compound  symmetry  system  method  6-atom average of the N net atomic charge (Bader) at 2.2 Å from the defect center [e]  3-atom average of the Ga net atomic charge (Bader) at 2.3 Å from the defect center [e]  2-atom average of the Ga net atomic charge (Bader) at 2.7 Å from the defect center [e]  net atomic charge from Bader analysis for one Ga atom 2.8 Å from the center of the defect [e]  3-atom average of the Ga net atomic charge (Bader) at 3.8 Å from the defect center [e]
wurtzite GaN  P63mc  interstitial Rh, charge +3  r²SCAN  -1.51  1.58  1.61  1.62  1.62